DFT results

The (010) surface plane of mercury gallium selenide (HgGa2Se2) (C2/m, no. 12) (3.7 Å thick film) was studied in GW (G0W0 from r2SCAN), where its theoretical band gap equals 3.09 eV.

Within PET-MAD-S 1.6 (machine-learned potential), yttrium palladium silicide (YPd2Si) (P6_3/mmc, no. 194) is found to have a formation energy of -0.95 eV/atom.

Bi substituting for Li in ferroelectric LiNbO3 (R3c) (1 in 8) was studied in AM05 (remark: doubtful: the moment doesn't fit the electron count, so bands are partly filled on this k-mesh), where its net spin moment of the cell equals 0.739 μB and its largest spin moment on one atom equals 0.087 μB.

Ga2Al3As3Sb2 (Imm2) was studied in PBEsol, where its lowest optical phonon at the zone centre (negative if imaginary) equals 48.62 cm⁻¹.

Within SG4, the (010) surface plane of tungsten molybdenum silicide (WMo2Si6) (Fmmm, no. 69) (7.8 Å thick film) is found to have a theoretical band gap of 0.00 eV.

SnV4C2Se (P-6m2, no. 187) was studied in LDA, where its density of states within about 0.4 eV of the Fermi level equals 0.769 states/eV per atom.

As substituting for S (next to 3 Sn) in HfSnSSe3 (P3m1) (1 in 6) was studied in rev-vdW-DF2, where its theoretical gap between filled and empty levels equals 0.000 eV.

Within r2SCAN, the (10-10) surface plane of ruthenium boride (RuB) (P6_3/mmc, no. 194) (7.4 Å thick film) is found to have a mean distance to the nearest neighbour of 2.123 Å, a distance between the film's outermost nuclei of 6.057 Å and a shortest distance between two atoms of 2.093 Å.

Cd-site Pd in chalcopyrite CdSiP2 (1-in-10 replacement) was studied in optB88-vdW (remark: doubtful: it includes the strain energy of another functional's geometry), where its substitution energy equals 0.60 eV.

Within PET-MAD-S 1.6 (machine-learned potential), a neutral P vacancy (site 3 of 3) in Ga7P3Sb4 (Cm, no. 8) (42-site supercell, all Δμ = 0 relative to the elemental phases) is found to have a formation energy of 2.48 eV.

A neutral Au vacancy in intermetallic La2Rh2Au (P4/mbm, no. 127) (supercell of 30 atoms) was studied in PBEsol, where its density of states within about 0.4 eV of the Fermi level equals 0.599 states/eV per atom.

Within LDA, neutral antisite Sc on the Pd sublattice (13-fold site) in intermetallic ScPd6Sn2 (P-62m, no. 189) (27-site supercell, all Δμ = 0 relative to the elemental phases) (remark: doubtful: it includes the strain energy of another functional's geometry) is found to have a formation energy of -0.75 eV.

Within r2SCAN, indium aluminum arsenide (In4AlAs5) (Cm, no. 8) is found to have a lattice constant a of 7.367 Å, a lattice constant b of 21.28 Å, a lattice constant c of 4.255 Å, a density of 5.251 g/cm³, a mean distance to the nearest neighbour of 2.567 Å and a mean distance from Al to its 4 nearest neighbours of 2.484 Å.

A neutral Hf vacancy (site 1 of 2) in Hf2GeSiO8 (C2, no. 5) (supercell of 24 atoms) was studied in r2SCAN, where its net spin moment of the cell equals 4 μB and its largest spin moment on one atom equals 0.635 μB.

Within HSE06, In-site Pb (6-fold site) in Ga2In2S3Te (Pm, no. 6) (1-in-8 replacement) (remark: doubtful) is found to have a theoretical widest gap near the Fermi level of 0.559 eV.

Within DD-RSH-CAM, wadsleyite (Mg2SiO4) (Imma, no. 74) is found to have a theoretical widest gap near the Fermi level of 8.945 eV and a theoretical gap between filled and empty levels of 8.945 eV. Experimentally, Mg2SiO4 (forsterite, Pnma) has a band gap of 8.8 eV.

A neutral Ti vacancy in Cr2Ti2C3N (R-3m, no. 166) (supercell of 32 atoms) was studied in PBEsol+DMFT, where its largest lasting moment of a d shell in the paramagnet equals 0.697 μB and its largest instantaneous moment of a d shell equals 2.022 μB.

Within PBEsol, intermetallic TiTaNiAu (P4mm, no. 99) is found to have a density of states within about 0.4 eV of the Fermi level of 0.538 states/eV per atom.

Rh-site Ru in intermetallic TiVRhGa (F-43m, no. 216) (1-in-8 replacement) was studied in HSE06 (remark: doubtful: the moment doesn't fit the electron count, so bands are partly filled on this k-mesh), where its theoretical widest gap near the Fermi level equals 0.637 eV, its theoretical gap between filled and empty levels equals 0.000 eV, its net spin moment of the cell equals 23.75 μB and its largest spin moment on one atom equals 2.469 μB.

Mo-site Mn in intermetallic ZrMoZn4 (F-43m, no. 216) (1-in-4 replacement) was studied in r2SCAN, where its density of states within about 0.4 eV of the Fermi level equals 0.475 states/eV per atom, its spin polarisation near the Fermi level equals -17.39 % and its largest spin moment on one atom equals 4.094 μB.

Neutral antisite Fe on the Ga sublattice in intermetallic Sc3FeGa3Sn2 (P-62m, no. 189) (27-site supercell, all Δμ = 0 relative to the elemental phases) was studied in r2SCAN (remark: doubtful), where its formation energy equals 0.58 eV.

The (010) surface of Sr2LuBiO6 (P21/c) (8.9 Å film) was studied in optB88-vdW (remark: doubtful: it includes the strain energy of another functional's geometry), where its surface energy equals 1.41 J/m2.

Within r2SCAN, Li-site Cd in lithium calcium germanide (Li2CaGe) (Fm-3m, no. 225) (1-in-32 replacement) is found to have a substitution energy of 1.20 eV.

Within HSE03, Zr-site Ta in intermetallic Zr2In9 (P-3m1, no. 164) (1-in-6 replacement) is found to have a density of states within about 0.4 eV of the Fermi level of 0.379 states/eV per atom.

Zr2Sn (P63/mmc) was studied in PET-OMat-S (machine-learned potential), where its elastic constant C44 equals 42.90 GPa, its Poisson's ratio (Hill average) equals 0.289, its longitudinal speed of sound in a polycrystal equals 4.733 km/s, its transverse speed of sound in a polycrystal equals 2.580 km/s and its elastic Debye temperature equals 304.2 K.

Within r2SCAN, the (110) surface of MgScZrIr (F-43m) (9.4 Å film) is found to have a mean distance to the nearest neighbour of 2.770 Å, a distance between the film's outermost nuclei of 9.229 Å and a shortest distance between two atoms of 2.574 Å.

VMn3Te8 (R-3m) was studied in HSE06, where its theoretical band gap equals 0.00 eV.

Within DD-r2SCANH, N substituting for Ge (site 2 of 2) in SnGe2Si9 (R3) (1 in 8) is found to have a theoretical widest gap near the Fermi level of 0.739 eV, a theoretical gap between filled and empty levels of 0.739 eV, a net spin moment of the cell of 1 μB and a largest spin moment on one atom of 0.249 μB.

Within HSE12, the (0001) surface plane of intermetallic VSn2 (P6_222, no. 180) (9.7 Å thick film) (remark: doubtful) is found to have a work function of 4.15 eV.

Sc-site La in Sc2AsS (R-3m, no. 166) (1-in-14 replacement) was studied in PET-MAD-S 1.6 (machine-learned potential), where its substitution energy equals 0.10 eV.

Within r2SCAN, the (100) surface plane of Cu2GeSe3 (Cmc2_1, no. 36) (17.5 Å thick film) is found to have an electron affinity of 4.35 eV.

The (110) surface plane of NiSbTe (P2_13, no. 198) (8.9 Å thick film) was studied in LDA, where its work function equals 4.71 eV.